First-principles data

crystal & symmetry & case & method & remark & result \\
\hline
Ti3Cr2Si2C7 & R3m & on the lattice of Ti3Mo2Si2C7 & HSE06 & - & largest single-site spin moment (m_max) 2.231 Bohr magnetons \\
Sc3RhGa2 & P4/mmm & - & r²SCAN & - & electron-phonon interaction constant lambda 0.340; electron mean free path at 300 K 6.553 nm \\
Y4Rh4PbSi3 & I4mm & - & PET-MAD-S 1.6 (machine-learned potential) & - & volume 20.0 Å3/atom \\
Ba2PdGa & R3m & - & SevenNet-l3i5 (machine-learned potential) & - & formation energy from the elements -0.64 eV/atom \\
Ba2Ag8ZnHg & P-6m2 & - & GGA-PBEsol & - & volume 21.9 Å3/atom \\
TaNiGa & P-62m & - & AM05 & doubtful: it includes the strain energy of another functional's geometry & formation energy from the elements -0.37 eV/atom \\
In7P2As2Sb3 & R3m & -2.4% uniaxial strain along [0001] & r²SCAN & - & volume 30.1 Å3/atom \\
Hf2Ti2GeSi & P4mm & - & MACE-MPA-0 (machine-learned potential) & - & lowest ω_opt(Γ) (< 0 if imaginary) 89.49 cm⁻¹ \\